DFT results

## CuV₄ (Fmmm), at 12 GPa
MACE-MPA-0 (machine-learned potential) results
cell volume per atom: 12.4 Å^3/atom

## Sn₇Fe₅ (I4mm)
MS-PBEl results
remark: doubtful: it includes the strain energy of another functional's geometry
ΔHf: 0.02 eV per atom

## CuNpPO (P4/nmm)
DFT-HSE06 results
calculated bandgap: 0.00 eV

## SnInPd₃Ni₃ (Pm), -1% biaxial strain in the (010) plane
DFT-PBEsol results
DOS within ~0.2 eV of EF: 0.827 states/eV per atom
E(ε) − E(0): 2.806 meV per atom
mean in-plane stress (negative in compression): -3.118 GPa

## NiSrSi₂ (Cmcm)
PBEsol+DMFT results
calculated bandgap: 0.00 eV

## AlPd₅ (Pmmn)
DFT-PBEsol results
DOS within ~0.4 eV of EF: 0.867 states/eV per atom
modulus of rigidity (Hill average): 51.14 GPa
E_Hill: 141.2 GPa
Poisson's ratio (Voigt–Reuss–Hill average): 0.380
longitudinal wave speed cL in a polycrystal: 4.955 km s⁻¹
polycrystalline transverse sound velocity: 2.177 km s⁻¹

## C14H18Br2At2N2 (P-1), -1.5% uniaxial strain along [100]
DFT-r2SCAN results
directionally averaged hole effective mass (harmonic mean): 4.435 m_0

## Al₁₀NiCo₃Ti₂ (Amm2), -0.8% uniaxial strain along [010]
EAM (force field) results
remark: doubtful: it relaxed to a cell whose proportions differ from the given one's by over 8%
E(ε) − E(0): 0.322 meV per atom
uniaxial stress (tension positive): -0.868 GPa

## MnBaSb₂O₈ (C2/m)
MACE-MPA-0 (machine-learned potential) results
B0: 43 GPa

## SnAuSr₂ (Amm2)
DFT-PBEsol results
remark: without LO-TO splitting
highest phonon wavenumber at q = 0 (without LO–TO splitting): 146 1/cm

## Ag₃K₂FrSb₂ (R3̄m)
DFT-r2SCAN results
B0: 21 GPa

## AgPt₇ (Fm3̄m)
PET-OMat-S (machine-learned potential) results
B0: 224 GPa